CuPd₃Mg₄ (Cmmm) / LDA / density of states within about 0.4 eV of the Fermi energy 0.355 states/eV per atom
Cu₆Co₃TiZr₂ (Cmcm) / HSE06 / density of states within about 0.4 eV of the Fermi energy 0.264 states/eV per atom
RuZrSi (Pnma), uniaxial [001] strain of +2.4% / PBEsol / density of states within about 0.4 eV of the Fermi energy 0.588 states/eV per atom / E(ε) − E(0) 3.151 meV atom⁻¹ / σ (uniaxial, tension positive) 2.647 GPa
Sn₂InAu₈ (C2/m) / HSE06 / density of states within about 0.4 eV of the Fermi energy 0.275 states/eV per atom
CuFe₂ScZr₂ (I4mm), under biaxial strain of +3.6% in the (110) plane / r2SCAN / density of states within about 0.4 eV of the Fermi energy 0.607 states/eV per atom / E(ε) − E(0) 31.70 meV atom⁻¹ / ⟨σ∥⟩ (tension positive) 8.567 GPa
HfAlPd6 (P4/mmm) / HSE06 / density of states within about 0.4 eV of the Fermi energy 0.319 states/eV per atom
SnNi₅ (C2/m), NM calculation / r2SCAN / density of states within about 0.4 eV of the Fermi energy 1.416 states/eV per atom / relative energy E_rel (FM-initialized state taken as zero) 10.90 meV per Ni atom
ZrB₁₂ (Fm-3m) / r2SCAN+D3(BJ) / density of states within about 0.4 eV of the Fermi energy 0.095 states/eV per atom